Calculations on SrPbPBr (Pmm2) with AM05 (remark: without LO-TO splitting) yield a highest-frequency Γ mode without LO–TO splitting of 277 cm^-1.